When Y3RhAgPdGa3 (P-6) is calculated with r2SCAN, the density of states within about 0.2 eV of the Fermi level is 0.764 states/eV per atom.

We ran r2SCAN on Mn2CuAu3 (Cmmm) ([001], [100] shear strain component = +3.6%) and found that its calculated band gap is 0.00 eV.

When TaMoReSe6 (Cm) is calculated with r2SCAN+D3(BJ), the energy of formation is -0.73 eV per atom.

We ran PET-OMat-S (machine-learned potential) on GdCuSTe (R-3m) (-0.5% uniaxial strain parallel to [0001]) and found that its volume is 24.2 Å³ per atom.

When PbBr4 (C2/c) (under an applied pressure of 8 GPa) is calculated with r2SCAN+D3(BJ) (remark: doubtful), the mean electron mass is 0.28 electron masses.

We ran PBEsol+DMFT on Cs4CrSe4 (I-42m) (on the lattice of Cs4CrTe4) and found that its largest lasting moment of a d shell in the paramagnet is 2.236 μB and its largest instantaneous moment of a d shell is 2.667 μB.

When C5H4F2OS2 (C2/c) (+0.5% biaxial strain in the (100) plane) is calculated with rVV10 (remark: doubtful), the hole mass (harmonic mean over directions) is 3.268 m_e.

When Co2NiCu3Sn2 (Pm) (+0.5% uniaxial strain along [001]) is calculated with SOGGA11, the calculated band gap is 0.00 eV.

When TiMnO3-II (biaxially strained by -2.4% in the (0001) plane, cell otherwise fixed) is calculated with r2SCAN, the net moment is 0.00 μB per atom.

We ran PBEsol on InGaAl3Sb5 (Cm) (biaxially strained by +1.6% in the (001) plane, cell otherwise fixed) and found that its mean electron mass is 0.04 electron masses.

We ran HSE06 on KTl2TaSe4 (I-42m) and found that its calculated smallest direct gap is 2.825 eV and its hole mass (harmonic mean over directions) is 0.501 m_e.

We ran DSH on MgAsP (C222) ([001], [010] shear strain component = +0.75%) and found that its calculated band gap is 1.81 eV.

When NbMn2Fe (P4/mmm) is calculated with rVV10, the calculated band gap is 0.00 eV.

We ran PET-OMat-S (machine-learned potential) on MgHg2Zn2Se5 (R3m) and found that its energy of formation is -0.59 eV per atom.

We ran r2SCAN on Lu2SnO (P4/nmm) (+4.5% uniaxial strain parallel to [110]) and found that its volume is 21.3 Å³ per atom.

When IrTl2SbO8 (Cmmm) is calculated with LAK (remark: doubtful: it includes the strain energy of another functional's geometry), the energy of formation is -1.08 eV per atom.